Simulation summary

According to r2SCAN+D3(BJ), zirconium tetrabromide (P2/c) (remark: doubtful: the k-points may have missed a band edge, or a crossing of bands) has an electron effective mass of 3.14 m_e.